Calculated properties

SiO<sub>2</sub> layer on Si(001), Si dangling bond (backed by three Si, a centre of the Pb family) near the interface, 0.9 Å into the Si from interface 1, total charge 0, reaction: Si-H + H2O → Si-OH + H2
functional: HISS + transition-state theory with a kT/h prefactor
remark: one path at one site in one model; not checked against measurements
log10 of the ZPE-corrected reverse rate constant in s⁻¹ at 125 °C: -14.5
log10 of the ZPE-corrected reverse rate constant in s⁻¹ at 400 °C: -3.1